| formula | system | theory | result |
|---|---|---|---|
| Al(acac)Cl adsorbed on Al/Cu-terminated θ-CuAl2(101) | acac: acetylacetonate | rev-vdW-DF2 | nearest-neighbour Al_ads–Cu_surf distance 2.37 Å; shortest Al_ads–Al_surf distance 2.94 Å; nearest-neighbour O_ads–Al_surf distance 1.93 Å; nearest-neighbour C_ads–Al_surf distance 2.11 Å; longest intra-adsorbate C-C bond length 1.52 Å; largest Al-O bond length inside the adsorbate 1.85 Å |
| Al(Me-amd) adsorbed on Al/Cu-terminated η2-CuAl(001) (axes b < c < a) | Me-amd: N,N'-dimethylacetamidinate | rev-vdW-DF2 | nearest-neighbour Al_ads–Cu_surf distance 2.38 Å; shortest Al_ads–Al_surf distance 2.88 Å; nearest-neighbour N_ads–Al_surf distance 2.03 Å; nearest-neighbour C_ads–Al_surf distance 2.09 Å; aluminum–nitrogen bond length in the adsorbate 1.98 Å; largest C-N bond length inside the adsorbate 1.53 Å |